Simulation summary

Compound  Space group  Case  Theory  Remark  Formation enthalpy [eV atom⁻¹]
AlIn2N4Y  #6  -  PET-OMAD-S (machine-learned potential)  -  -0.7
ordered Sn0.5Si0.5O2  #5  -  PW91  doubtful: it includes the strain energy of another functional's geometry  -2.0
Tl2SbBi  P-4m2  -  SevenNet-l3i5 (machine-learned potential)  -  0.2
B2MoTl2  #44  -  DFT-PBE  doubtful: it includes the strain energy of another functional's geometry  0.7
ordered AlTe0.25Se0.5S0.25  #156  -  DFT (LDA)  -  -0.6
Mn3NiN  Pm-3m  -  DFT-PBE  doubtful  -0.2
Cr2Mg3O7  #63  -  PBE+U  -  -2.5
ordered Ge0.5Sn2.5N4  #6  -  DFT (LDA)  -  0.0
C5GeSi6  #156  -  rVV10  -  -0.1
TaMnFe4  P-6m2  -  MACE-MPA-0 (machine-learned potential)  -  -0.1
indium(I) iodide  -  atomically thin sheet  DFT (LDA)  -  -0.6
O5SiW  #51  -  DFT-PBE  doubtful: it includes the strain energy of another functional's geometry  -2.1
AlGaInN3  #156  -  PBE+D3  -  -0.6
TiNbN2  P-6m2  -  DFT (LDA)  doubtful: it includes the strain energy of another functional's geometry  -1.8
AlIn5P6  #115  -  PET-OMAD-S (machine-learned potential)  -  -0.3
1T-vanadium diselenide  -  -  DFT-PBE  doubtful: it includes the strain energy of another functional's geometry  -0.7